formula  symmetry  system  method  remark  result
Al$_{2}$B$_{5}$N$_{6}$P  R3m  +1.5% biaxial strain in the (0001) plane  GFN1-xTB (tight binding)  -  calculated band gap 0.00 eV
Li$_{4}$OBr$_{2}$  I4/mmm  +0.75% uniaxial strain along [110]  DD-RSH-CAM  -  calculated band gap 7.75 eV
Rb$_{5}$Cs$_{3}$S$_{4}$  Pm  -  HLE16  doubtful  hole mass (harmonic mean over directions) 3.474 m_e
ZrTiNi4Si4  Cmmm  -  hybrid DFT (HSE06)  -  longitudinal speed of sound in a polycrystal 6.846 km/s; transverse speed of sound in a polycrystal 3.583 km/s; elastic Debye temperature 506.0 K